Computed values

At the DFT (r2SCAN) level, EuSbBS$_{4}$ (Pnma) shows a closest B–S contact distance of 1.79 Å, a closest Sb–S contact distance of 2.40 Å and a closest Eu–S contact distance of 2.96 Å.

According to DFT (r2SCAN), NiMg$_{4}$La (Pmma) has a ⟨V$_{Bader}$⟩(La) of 29.1 Å3, a ⟨V$_{Bader}$⟩(Mg) of 15.1 Å3 and a ⟨V$_{Bader}$⟩(Ni) of 47.5 Å3.

At the DFT (r2SCAN) level, Rb3Na(CO3)2 (P-3m1) shows a sodium electric field gradient (V$_{zz}$) of 0.46 ×10²¹ V/m², a (V$_{xx}$ − V$_{yy}$)/V$_{zz}$ at the Na site of 0.00, a modulus of the sodium nuclear quadrupole coupling e²Qq/h of 1.16 MHz, a highest nuclear quadrupole resonance frequency of sodium of 0.580 MHz, a carbon electric field gradient (V$_{zz}$) of 3.04 ×10²¹ V/m² and a (V$_{xx}$ − V$_{yy}$)/V$_{zz}$ at the C site of 0.00.

At the DFT (r2SCAN) level, ZnTa$_{4}$C$_{3}$ (P6$_{3}$/mmc) shows a DOS at the Fermi level of 0.078 per eV per atom.